DFT results

DFT (r2SCAN) predicts that S on the O site in orthorhombic antiperovskite Ba3SiO (1 in 8) has a cell length a of 7.776 angstrom, a b of 10.86 angstrom, a lattice parameter c of 7.584 angstrom, an average distance from the impurity site to the 6 nearest atoms of 3.011 angstrom and a change in average atomic volume of 3.578 %.
DFT (r2SCAN) predicts that CaY3Ni8 (Cm) has a cell length a of 8.722 angstrom, a b of 5.035 angstrom and a lattice parameter c of 8.714 angstrom.